Computed values

formula & space group & system & functional & remark & result \\
\hline
CuInPd$_2$ & I4/mmm & (100) facet, 6.1 Å thick film & PET-OMat-S (machine-learned potential) & - & surface formation energy 1.22 J m-2 \\
Au$_6$BiSn$_2$ & C2/c & (001) facet, 7.0 Å thick film & DFT-PBEsol & - & vacuum work function 4.34 eV \\
CdIn$_4$SSb$_4$ & Cm & Te at the Sb position (site 4 of 4), 1-in-12 replacement & hybrid DFT (HSE06) & - & calculated energy gap between occupied and unoccupied states 0.000 eV \\
As$_3$Ga$_5$NP & Cm & neutral H interstitial, 30-atom simulation cell, with respect to the elemental phases & DFT-PBEsol & - & defect formation energy -0.31 eV \\
Ba$_2$O$_6$OsRh & R$\bar{3}$ & - & hybrid DFT (HSE06) & - & highest spin magnetic moment among all atomic sites 2.033 Bohr magnetons \\
BaP$_2$RhRu & I$\bar{4}$m2 & (100) facet, 5.9 Å thick film & hybrid DFT (HSE06) & - & calculated energy band gap 0.00 eV \\
ordered In$_{0.6}$Ga$_{0.4}$As$_{0.2}$Sb$_{0.8}$ & C2 & Cd at the Ga position (site 2 of 2), 1-in-6 replacement & MACE-MPA-0 (machine-learned potential) & - & substitutional energy 0.25 eV \\
AlLaO$_6$Ti$_2$ & Pmc2$_1$ & neutral vacancy on the O sublattice (site 1 of 4), simulation box of 40 atoms & DFT (r2SCAN) & - & largest displacement magnitude among host-lattice atoms 0.462 Å \\
4Hb-Se$_2$Ta & P6$_3$/mmc & Li at the Ta position (site 1 of 2), 1-in-12 replacement & r2SCAN+D3(BJ) & - & unit-cell parameter a 3.486 Å; lattice parameter c 25.04 Å; mean dopant-site bond length (CN = 6) 2.592 Å; relative change in mean atomic volume 0.534 % \\
Al$_5$RhY & P4/mmm & - & DFT-PBEsol & - & compression modulus 101 GPa \\
Al$_4$Cu$_2$Ir$_2$Ru & C2 & Mn at the Ru position, 1-in-4 replacement & BLYP & doubtful: it includes the strain energy of another functional's geometry & substitutional energy -0.73 eV \\
ordered In$_{0.2}$Al$_{0.8}$P$_{0.2}$As$_{0.8}$ & R3m & Ge at the As position (site 3 of 4), 1-in-16 replacement & DFT (r2SCAN) & doubtful: the moment doesn't fit the electron count, so bands are partly filled on this k-mesh & calculated widest gap in the density of states around E$_F$ 1.114 eV; calculated energy gap between occupied and unoccupied states 0.000 eV \\
K4Ag3AuC8 & Fmmm & - & DFT-PBEsol & - & volume 24.4 Å3/atom \\
Cu$_3$Zr & P6$_3$/mmc & (0001) facet, 10.4 Å thick film & HISS & - & calculated energy band gap 0.00 eV \\
AlCrFeHf & F$\bar{4}$3m & - & DFT (r2SCAN) & - & effective mass of electrons 1.48 m_0 \\
Co3Si & Cmcm & (110) surface, 14.2 Å film & N12 & doubtful: it includes the strain energy of another functional's geometry & surface formation energy 2.53 J m-2 \\